First-principles data

[hybrid DFT (HSE06)] hydrogen interstitial near the heterointerface of an amorphous Al2O3 film on amorphous In3GaZn2O8, site in a-Al2O3 at 3.2 Å from interface no. 1, bound to 1 O in the +1 state and to 2 Al plus 1 Zn in the -1 state (remark: one site in one model; one charge is only metastable; this method missed its lab check; includes rebonding): configuration coordinate displacement ΔQ for the +1/0 transition = 8.3 amu^½ Å
[hybrid DFT (HSE06)] GaN, In(Ga)–Vac(N), N↑ − N↓ equivalent to 1 μB at q = +2 and 0 μB at q = +1: configuration coordinate displacement ΔQ for the +2/+1 transition = 3.33 amu^½ Å, ΔR_max between charge states +2 and +1 = 0.19 Å
[DD-r2SCAN] InGaZnO4 (space group P2/m, monoclinic), point defect Re(Ga), cation-ordered structure, total magnetic moment 0 μB for q = +4 and 1 μB for q = +3 (remark: an unsure charge correction): configuration coordinate displacement ΔQ for the +4/+3 transition = 4.77 amu^½ Å, ΔR_max between charge states +4 and +3 = 0.42 Å
[hybrid DFT (HSE06)] interstitial H near the interfaces of the HfO2/SiO2 stack on Si(110), 1.7 Å into the amorphous SiO2 from interface 4, the lower (110) face of Si against SiO2, bonded to 1 O at charge +1, bonded to 2 Hf at charge -1 (remark: one site in one model; a metastable level; the H stays a proton, with its electrons on the stack's own atoms; a charge may be bound only by the small cell; its depth differs with its charge; this method missed its lab check; includes rebonding): configuration coordinate displacement ΔQ for the 0/-1 transition = 10.5 amu^½ Å
[hybrid DFT (HSE06)] 4H-SiC (space group P63mc), vacancy of C, on the quasi-cubic site of C, net spin 1 μB at charge +1 and 0 μB at charge 0, in a metastable form at charge 0: configuration coordinate displacement ΔQ for the +1/0 transition = 1.80 amu^½ Å, ΔR_max between charge states +1 and 0 = 0.16 Å
[DD-r2SCAN] monoclinic HfO2, point defect Cu(i), N↑ − N↓ equivalent to 1 μB at q = 0 and 0 μB at q = -1 (remark: one charge is never the lowest (negative U)): configuration coordinate displacement ΔQ for the 0/-1 transition = 2.57 amu^½ Å, ΔR_max between charge states 0 and -1 = 0.15 Å
[hybrid DFT (HSE06)] low quartz (SiO2), point defect Sb(Si), spin magnetic moments of 1 and 0 μB in charge states 0 and -1, respectively, metastable in charge state 0: configuration coordinate displacement ΔQ for the 0/-1 transition = 4.09 amu^½ Å, ΔR_max between charge states 0 and -1 = 0.28 Å
[hybrid DFT (HSE06)] Si, Sb(Si)–H(i), N↑ − N↓ equivalent to 0 μB at q = +2 and 1 μB at q = +1 (remark: one charge is never the lowest (negative U); the pair isn't bound at some charges): configuration coordinate displacement ΔQ for the +2/+1 transition = 0.87 amu^½ Å, ΔR_max between charge states +2 and +1 = 0.17 Å